Q: What does PET-OMat-S (machine-learned potential) give for a La_Y center in tetragonal yttrium dicarbide (1 out of 8)?
A: The substitution energy is 0.39 eV.

Task: estimate the hybrid DFT (HSE06) result for a Si_C center (site 2 of 2) in C6HfNb2Ti3 in C2/m (1 out of 18).
Answer: density of states within about 0.4 eV of the Fermi energy 0.230 states/eV per atom

Task: estimate the hybrid DFT (HSE06) result for a neutral Ni_Ca center in CaIn2LaNi4 in Pmm2 (32-site supercell, all Δμ = 0 relative to the elemental phases) (remark: doubtful: it includes the strain energy of another functional's geometry).
Answer: energy of formation 2.33 eV

Task: estimate the DFT (PBEsol) result for the (010) surface of alpha-Li2IrO3 in C2/m (12.6 Å film).
Answer: VBM depth below vacuum 5.23 eV